| Formula | Symmetry | System | Functional | Remark | Limiting energy barrier from GaAs calculated with one-shot GW [eV] | Conduction-band discontinuity ΔEC with respect to GaAs (one-shot GW, lowest-energy surface) [eV] |
|---|---|---|---|---|---|---|
| orthorhombic BiMg₂O₂(AsO₄) | No. 63 | (130) slab | band alignment in G0W0 (on r2SCAN's bands) | about 0.6 eV less on a face of like energy | 1.64 | 1.64 |